Calculated properties

formula  space group  case  functional  remark  result
nickel silicide (Ni7Si)  Fm-3m  Al incorporated on the Si sublattice, substituted fraction x = 1/4  DFT (r2SCAN)  doubtful: the average over energy may be far from the value at the Fermi level itself, and can even change the other way  electron spin polarization in an energy window around EF -59.55 %
Li2IrCl6 (lithium hexachloroiridate(IV))  R-3  2D form, 1 ML  vdW-DF  doubtful: the smearing may have much effect on the result  electron spin polarization in an energy window around EF -66.55 %; maximum atom-resolved spin moment 0.484 Bohr magnetons
T′-La-438  -  -  DFT (r2SCAN)  -  electron spin polarization in an energy window around EF -31.04 %; maximum atom-resolved spin moment 0.740 Bohr magnetons
Cu3Au-type TiPt3  -  Fe incorporated on the Ti sublattice, substituted fraction x = 1/8  DFT (PBEsol)  -  electron spin polarization in an energy window around EF -22.60 %; net spin magnetic moment per cell 4.521 Bohr magnetons; maximum atom-resolved spin moment 3.362 Bohr magnetons
Heusler MnCo2Si  -  In incorporated on the Mn sublattice, substituted fraction x = 1/8  DFT (r2SCAN)  doubtful: the average over energy may be far from the value at the Fermi level itself, and can even change the other way  electron spin polarization in an energy window around EF 69.80 %
CePdP  P63/mmc  -  DFT (PBEsol)  doubtful: the average over energy may be far from the value at the Fermi level itself, and can even change the other way  electron spin polarization in an energy window around EF 59.88 %
intermetallic La5CuBi3  P6_3/mcm  Gd incorporated on the La sublattice (8-fold site), substituted fraction x = 1/20  hybrid DFT (HSE06)  -  electron spin polarization in an energy window around EF 7.56 %; maximum atom-resolved spin moment 7.715 Bohr magnetons
intermetallic Co3PtNi2  I4_1/amd  (001)-oriented surface, 10.5 Å thick film  DFT (PBEsol)  doubtful  electron spin polarization in an energy window around EF -78.73 %
Ca3AlO  Pm-3m  Fe substituting for Al, 12.5% Fe  r2SCAN+rVV10  doubtful  electron spin polarization in an energy window around EF 5.44 %; net spin magnetic moment per cell 4.823 Bohr magnetons
intermetallic PdNiCu2  R-3m  (10-10)-oriented surface, 6.0 Å thick film  DFT (PBEsol)  doubtful  electron spin polarization in an energy window around EF -41.90 %
intermetallic Fe2CoAl  F-43m  Ge incorporated on the Al sublattice, substituted fraction x = 1/8  DFT (PBEsol)  doubtful: the average over energy may be far from the value at the Fermi level itself, and can even change the other way  electron spin polarization in an energy window around EF -3.60 %
titanium vanadium nitride (Ti5VN3)  Cmmm  Fe incorporated on the vanadium sublattice, substituted fraction x = 1/4  hybrid DFT (HSE06)  -  electron spin polarization in an energy window around EF -8.22 %; maximum atom-resolved spin moment 3.265 Bohr magnetons
Fe3Al (triiron aluminide)  I4/mmm  (100)-oriented surface, 6.0 Å thick film  DFT (r2SCAN)  doubtful  electron spin polarization in an energy window around EF -29.53 %
intermetallic MnFe3CoNi  P4mm  (110)-oriented surface, 3.5 Å thick film  HSEsol  doubtful  electron spin polarization in an energy window around EF -24.58 %
FeRhPdZn  F-43m  (110) surface, 8.4 Å film  DFT (r2SCAN)  doubtful  electron spin polarization in an energy window around EF -60.88 %
α-elemental tin  Fd-3m  substitutional Mo, substituted fraction x = 1/32  MS0  doubtful  electron spin polarization in an energy window around EF 19.35 %
intermetallic Mn2Fe5  P-1  (001)-oriented surface, 12.3 Å thick film  hybrid DFT (HSE06)  doubtful  electron spin polarization in an energy window around EF -35.96 %
TiAgIn  C2/m  (100) surface, 7.1 Å film  HSE12  doubtful  electron spin polarization in an energy window around EF -2.73 %
manganese rhodium gold antimonide (Mn2RhAuSb2)  P-4m2  -  BEEF-vdW  -  electron spin polarization in an energy window around EF 31.85 %; maximum atom-resolved spin moment 3.979 Bohr magnetons; MAE (positive for easy axis) -0.052 meV atom⁻¹; E_MCA/V (easy axis positive) -0.394 MJ/m³; orbital part of the moment on the most strongly magnetic element 0.024 Bohr magnetons
RuI3  P63/mcm  Fe substituting for Ru, 1 in 6  DFT (r2SCAN)  -  electron spin polarization in an energy window around EF 18.36 %; net spin magnetic moment per cell 2.112 Bohr magnetons; maximum atom-resolved spin moment 3.742 Bohr magnetons
calcium zirconium manganese silicide (CaZrMn4Si4)  P4/mmm  -  DFT-LDA  doubtful: the average over energy may be far from the value at the Fermi level itself, and can even change the other way  electron spin polarization in an energy window around EF -7.66 %
potassium sodium nickel oxide (KNa2NiO2)  I4/mmm  -  DFT (r2SCAN)  -  electron spin polarization in an energy window around EF -100 %; maximum atom-resolved spin moment 0.765 Bohr magnetons
Sr2NiCuSb2  P-6m2  Co substituting for Ni, 1 in 4  DFT (PBEsol)  -  electron spin polarization in an energy window around EF -20.95 %; net spin magnetic moment per cell 1.36 Bohr magnetons; maximum atom-resolved spin moment 1.161 Bohr magnetons
intermetallic Sc4AgCu  P4/mmm  (110)-oriented surface, 6.9 Å thick film  DFT (r2SCAN)  -  electron spin polarization in an energy window around EF 4.45 %
rhombohedral LaNiO3  -  vanadium incorporated on the Ni sublattice, substituted fraction x = 1/8  DFT (r2SCAN)  -  electron spin polarization in an energy window around EF 90.85 %; net spin magnetic moment per cell 9 Bohr magnetons; maximum atom-resolved spin moment 1.390 Bohr magnetons
intermetallic EuHg  Pm-3m  (110)-oriented surface, 5.4 Å thick film  hybrid DFT (HSE06)  -  electron spin polarization in an energy window around EF 9.15 %; maximum atom-resolved spin moment 7.041 Bohr magnetons
intermetallic Fe2Pd3Au  P4/mmm  (110)-oriented surface, 7.7 Å thick film  DFT (r2SCAN)  doubtful  electron spin polarization in an energy window around EF -51.31 %
intermetallic NiCu5Al4  P3m1  Sn incorporated on the Al sublattice (site 1 of 4), 8.33% Sn doping  DFT (r2SCAN)  -  electron spin polarization in an energy window around EF -20.93 %; maximum atom-resolved spin moment 0.531 Bohr magnetons
Hf2TiGa2  P4/mbm  Pb substituting for Ga, 1 in 12  DFT (PBEsol)  doubtful: the cells may be in different spin or electronic states, so their differences needn't come from the stated change  electron spin polarization in an energy window around EF -0.22 %; net spin magnetic moment per cell 2.053 Bohr magnetons; maximum atom-resolved spin moment 0.522 Bohr magnetons
intermetallic Ti6MoCo5  C2/m  Ir incorporated on the Co sublattice (site 2 of 3), substituted fraction x = 1/15  r2SCAN+rVV10  -  electron spin polarization in an energy window around EF 55.29 %; maximum atom-resolved spin moment 1.367 Bohr magnetons
intermetallic MnNi2Zn  Fm-3m  (110)-oriented surface, 8.0 Å thick film  r2SCAN+rVV10  doubtful  electron spin polarization in an energy window around EF -21.38 %
intermetallic Fe2Al  I4_1/amd  (110)-oriented surface, 3.8 Å thick film  DFT (r2SCAN)  doubtful  electron spin polarization in an energy window around EF -24.28 %